First-principles data

1. VNiGa2 [P4/mmm]: r²SCAN volume 13 Å³/atom
2. monoclinic Ba₂SrGa₂O₆ [#12]: r²SCAN volume 17 Å³/atom